wurtzite AlN with 33.3% Sc on the cation sublattice, the Sc atoms occupying only every other basal plane, homogeneous ferroelectric switching via the layered hexagonal (h-BN-like) state, Al32Sc16N48 supercell, zero external stress; r2SCAN+rVV10; volume per cation site at the transition state 22.09 Å3; c/a ratio in the transition-state geometry 1.282; calculated VBM–CBM gap (at the transition state) 2.70 eV